Calculated properties

Within r2SCAN+rVV10, Rb2SrCdP2 (space group Pmc2_1) is found to have an electron DOS effective mass of 0.20 mₑ, an effective density of states for electrons at T = 300 K of 2.3e+18 per cm³, an E_CB2 − E_CB1 of 1.14 eV, a hole effective mass of 1.3 mₑ, a density of states effective mass of holes of 2.7 mₑ and a VB effective density of states at 300 K of 1.1e+20 per cm³.
KF2 (space group C2) was studied in r2SCAN, where its electron DOS effective mass equals 22 mₑ, its effective density of states for electrons at T = 300 K equals 2.5e+21 per cm³, its spacing of the two lowest conduction bands in the spin channel of the CBM equals 0.00 eV, its energy of the opposite-spin conduction band minimum above the CBM equals 0.06 eV, its hole effective mass equals 16 mₑ and its density of states effective mass of holes equals 13 mₑ.
Within r2SCAN+rVV10, BaCaPBr (space group R3m) is found to have an electron DOS effective mass of 1.2 mₑ, an effective density of states for electrons at T = 300 K of 3.2e+19 per cm³, an E_CB2 − E_CB1 of 1.96 eV, a hole effective mass of 3.7 mₑ, a density of states effective mass of holes of 6.6 mₑ and a VB effective density of states at 300 K of 4.3e+20 per cm³.
Within r2SCAN, Ra2YPuO6 (space group Fm-3m) is found to have an electron DOS effective mass of 21 mₑ, an effective density of states for electrons at T = 300 K of 2.4e+21 per cm³, a spacing of the two lowest conduction bands in the spin channel of the CBM of 0.24 eV, a hole effective mass of 9.3 mₑ, a density of states effective mass of holes of 6.1 mₑ and a VB effective density of states at 300 K of 3.8e+20 per cm³.
Within r2SCAN, chopinite Mg3(PO4)2 (space group P21/c) is found to have an electron DOS effective mass of 0.47 mₑ, an effective density of states for electrons at T = 300 K of 8.2e+18 per cm³, an E_CB2 − E_CB1 of 1.44 eV, a hole effective mass of 7.4 mₑ, a density of states effective mass of holes of 14 mₑ and a VB effective density of states at 300 K of 1.3e+21 per cm³.
Ba6BiSb2As (space group P2_1/c) was studied in r2SCAN+rVV10, where its electron DOS effective mass equals 0.25 mₑ, its effective density of states for electrons at T = 300 K equals 3.2e+18 per cm³, its E_CB2 − E_CB1 equals 0.49 eV, its hole effective mass equals 3.4 mₑ, its density of states effective mass of holes equals 5.7 mₑ and its VB effective density of states at 300 K equals 3.4e+20 per cm³.
Within r2SCAN+rVV10, Ba2Cu2Se2S (space group C2/m) is found to have an electron DOS effective mass of 0.76 mₑ, an effective density of states for electrons at T = 300 K of 1.7e+19 per cm³, an E_CB2 − E_CB1 of 0.57 eV, a hole effective mass of 1.1 mₑ, a density of states effective mass of holes of 2.1 mₑ and a VB effective density of states at 300 K of 7.7e+19 per cm³.
Within r2SCAN, K3CrO3F3 (space group R3) is found to have an electron DOS effective mass of 4.5 mₑ, an effective density of states for electrons at T = 300 K of 2.4e+20 per cm³, an E_CB2 − E_CB1 of 0.11 eV, a density of states effective mass of holes of 37 mₑ, a VB effective density of states at 300 K of 5.7e+21 per cm³ and a valence-band separation Ev1 − Ev2 of 0.14 eV.
Within r2SCAN+U, BaVMoO6 (space group C2) is found to have an electron DOS effective mass of 6.9 mₑ, an effective density of states for electrons at T = 300 K of 4.5e+20 per cm³, a spacing of the two lowest conduction bands in the spin channel of the CBM of 0.09 eV, an energy of the opposite-spin conduction band minimum above the CBM of 0.39 eV, a hole effective mass of 5.2 mₑ and a density of states effective mass of holes of 4.9 mₑ.
Within r2SCAN+rVV10, LiAg3TiSe4 (space group P-43m) is found to have an electron DOS effective mass of 4.0 mₑ, an effective density of states for electrons at T = 300 K of 2e+20 per cm³, an E_CB2 − E_CB1 of 0.21 eV, a hole effective mass of 0.71 mₑ, a density of states effective mass of holes of 1.7 mₑ and a VB effective density of states at 300 K of 5.3e+19 per cm³.
C12H7Br2N (space group P21) was studied in r2SCAN+rVV10, where its electron DOS effective mass equals 7.5 mₑ, its effective density of states for electrons at T = 300 K equals 5.1e+20 per cm³, its E_CB2 − E_CB1 equals 0.00 eV, its hole effective mass equals 9.2 mₑ, its density of states effective mass of holes equals 9.8 mₑ and its VB effective density of states at 300 K equals 7.7e+20 per cm³.
Within r2SCAN+U, YCrTaO6 (space group P-31c) is found to have an electron DOS effective mass of 1.0 mₑ, an effective density of states for electrons at T = 300 K of 2.6e+19 per cm³, a spacing of the two lowest conduction bands in the spin channel of the CBM of 0.05 eV, an energy of the opposite-spin conduction band minimum above the CBM of 1.77 eV, a hole effective mass of 9.2 mₑ and a density of states effective mass of holes of 11 mₑ.
BaY2ZnS5 (space group I4/mcm) was studied in r2SCAN, where its electron DOS effective mass equals 0.57 mₑ, its effective density of states for electrons at T = 300 K equals 1.1e+19 per cm³, its E_CB2 − E_CB1 equals 0.94 eV, its hole effective mass equals 0.81 mₑ, its density of states effective mass of holes equals 0.77 mₑ and its VB effective density of states at 300 K equals 1.7e+19 per cm³.
Within r2SCAN, Na2ReN3 (space group Cmc2_1) is found to have an electron DOS effective mass of 4.4 mₑ, an effective density of states for electrons at T = 300 K of 2.3e+20 per cm³, an E_CB2 − E_CB1 of 0.58 eV, a hole effective mass of 6.3 mₑ, a density of states effective mass of holes of 16 mₑ and a VB effective density of states at 300 K of 1.7e+21 per cm³.
RbLiCaBr4 (space group P21/m) was studied in r2SCAN+rVV10, where its electron DOS effective mass equals 0.40 mₑ, its effective density of states for electrons at T = 300 K equals 6.4e+18 per cm³, its E_CB2 − E_CB1 equals 0.70 eV, its hole effective mass equals 1.6 mₑ, its density of states effective mass of holes equals 2.9 mₑ and its VB effective density of states at 300 K equals 1.2e+20 per cm³.
Within r2SCAN, Na3AlF7 (space group P-1) is found to have an electron DOS effective mass of 19 mₑ, an effective density of states for electrons at T = 300 K of 2.1e+21 per cm³, a hole effective mass of 9.9 mₑ, a density of states effective mass of holes of 14 mₑ, a VB effective density of states at 300 K of 1.3e+21 per cm³ and a valence-band separation Ev1 − Ev2 within the VBM spin channel of 0.00 eV.
MgMo2O4 (space group Cm) was studied in r2SCAN+U, where its electron DOS effective mass equals 1.8 mₑ, its effective density of states for electrons at T = 300 K equals 6.3e+19 per cm³, its spacing of the two lowest conduction bands in the spin channel of the CBM equals 0.36 eV, its hole effective mass equals 3.8 mₑ, its density of states effective mass of holes equals 2.6 mₑ and its VB effective density of states at 300 K equals 1e+20 per cm³.
Within r2SCAN+rVV10, CsTaI6 (space group C2/c) is found to have an electron DOS effective mass of 3.3 mₑ, an effective density of states for electrons at T = 300 K of 1.5e+20 per cm³, an E_CB2 − E_CB1 of 0.00 eV, a hole effective mass of 1.0 mₑ, a density of states effective mass of holes of 2.0 mₑ and a VB effective density of states at 300 K of 6.9e+19 per cm³.
SrAgO2 (space group C2/m) was studied in r2SCAN, where its electron DOS effective mass equals 2.2 mₑ, its effective density of states for electrons at T = 300 K equals 8e+19 per cm³, its E_CB2 − E_CB1 equals 2.46 eV, its hole effective mass equals 0.76 mₑ, its density of states effective mass of holes equals 2.7 mₑ and its VB effective density of states at 300 K equals 1.1e+20 per cm³.
Within r2SCAN+U, Sr2CeUO6 (space group P2_1/c) is found to have an electron DOS effective mass of 2.6 mₑ, an effective density of states for electrons at T = 300 K of 1.1e+20 per cm³, a spacing of the two lowest conduction bands in the spin channel of the CBM of 0.00 eV, an energy of the opposite-spin conduction band minimum above the CBM of 0.14 eV, a density of states effective mass of holes of 32 mₑ and a VB effective density of states at 300 K of 4.5e+21 per cm³.
Within r2SCAN, BaSO4 (space group Cmcm) is found to have an electron DOS effective mass of 0.51 mₑ, an effective density of states for electrons at T = 300 K of 9.2e+18 per cm³, an E_CB2 − E_CB1 of 1.36 eV, a hole effective mass of 7.3 mₑ, a density of states effective mass of holes of 13 mₑ and a VB effective density of states at 300 K of 1.1e+21 per cm³.
Within r2SCAN+U, Y2CuFeO6 (space group P21/c) is found to have an electron DOS effective mass of 5.0 mₑ, an effective density of states for electrons at T = 300 K of 2.8e+20 per cm³, a spacing of the two lowest conduction bands in the spin channel of the CBM of 0.00 eV, an energy of the opposite-spin conduction band minimum above the CBM of 1.47 eV, a hole effective mass of 1.2 mₑ and a density of states effective mass of holes of 0.85 mₑ.
CsMnTiOF5 (space group Imma) was studied in r2SCAN+U, where its electron DOS effective mass equals 10 mₑ, its effective density of states for electrons at T = 300 K equals 8.4e+20 per cm³, its spacing of the two lowest conduction bands in the spin channel of the CBM equals 0.00 eV, its hole effective mass equals 15 mₑ, its density of states effective mass of holes equals 10 mₑ and its VB effective density of states at 300 K equals 8.2e+20 per cm³.
Within r2SCAN, orthorhombic perovskite NdRhO3 is found to have an electron DOS effective mass of 5.9 mₑ, an effective density of states for electrons at T = 300 K of 3.6e+20 per cm³, an E_CB2 − E_CB1 of 0.00 eV, a hole effective mass of 2.1 mₑ, a density of states effective mass of holes of 2.0 mₑ and a VB effective density of states at 300 K of 7.2e+19 per cm³.
Within r2SCAN+rVV10, K2NpPuS4 (space group P2/m) is found to have an electron DOS effective mass of 6.4 mₑ, an effective density of states for electrons at T = 300 K of 4.1e+20 per cm³, a spacing of the two lowest conduction bands in the spin channel of the CBM of 0.09 eV, an energy of the opposite-spin conduction band minimum above the CBM of 0.86 eV, a hole effective mass of 1.0 mₑ and a density of states effective mass of holes of 1.5 mₑ.
C15H15ClO6 (space group P21) was studied in r2SCAN+rVV10, where its electron DOS effective mass equals 6.4 mₑ, its effective density of states for electrons at T = 300 K equals 4e+20 per cm³, its E_CB2 − E_CB1 equals 0.00 eV, its hole effective mass equals 16 mₑ, its density of states effective mass of holes equals 9.9 mₑ and its VB effective density of states at 300 K equals 7.8e+20 per cm³.
Within r2SCAN+rVV10, Cd4PoSe3 (space group Pmm2) is found to have an electron DOS effective mass of 0.057 mₑ, an effective density of states for electrons at T = 300 K of 3.4e+17 per cm³, an E_CB2 − E_CB1 of 2.24 eV, a hole effective mass of 0.39 mₑ, a density of states effective mass of holes of 1.5 mₑ and a VB effective density of states at 300 K of 4.6e+19 per cm³.
Within r2SCAN, Ba2PaOsO8 (space group P-1) is found to have an electron DOS effective mass of 4.9 mₑ, an effective density of states for electrons at T = 300 K of 2.7e+20 per cm³, a spacing of the two lowest conduction bands in the spin channel of the CBM of 0.14 eV, a hole effective mass of 2.4 mₑ, a density of states effective mass of holes of 5.7 mₑ and a VB effective density of states at 300 K of 3.4e+20 per cm³.
tribromoborane (BBr3) (space group P6_3/m) was studied in r2SCAN+rVV10, where its electron DOS effective mass equals 3.1 mₑ, its effective density of states for electrons at T = 300 K equals 1.4e+20 per cm³, its E_CB2 − E_CB1 equals 0.07 eV, its hole effective mass equals 2.8 mₑ, its density of states effective mass of holes equals 11 mₑ and its VB effective density of states at 300 K equals 9e+20 per cm³.
TlCrP2Se7 (space group C2) was studied in r2SCAN+rVV10, where its electron DOS effective mass equals 1.1 mₑ, its effective density of states for electrons at T = 300 K equals 2.7e+19 per cm³, its spacing of the two lowest conduction bands in the spin channel of the CBM equals 0.05 eV, its hole effective mass equals 2.3 mₑ, its density of states effective mass of holes equals 3.5 mₑ and its VB effective density of states at 300 K equals 1.7e+20 per cm³.
Within r2SCAN+rVV10, Na3Nd2DyTe6 (space group C2/m) is found to have an electron DOS effective mass of 1.2 mₑ, an effective density of states for electrons at T = 300 K of 3.3e+19 per cm³, an E_CB2 − E_CB1 of 0.27 eV, a hole effective mass of 0.58 mₑ, a density of states effective mass of holes of 1.1 mₑ and a VB effective density of states at 300 K of 2.9e+19 per cm³.
Within r2SCAN, Fr2Tl3F5 (space group C2/m) is found to have an electron DOS effective mass of 1.2 mₑ, an effective density of states for electrons at T = 300 K of 3.4e+19 per cm³, an E_CB2 − E_CB1 of 0.42 eV, a hole effective mass of 2.3 mₑ, a density of states effective mass of holes of 4.7 mₑ and a VB effective density of states at 300 K of 2.5e+20 per cm³.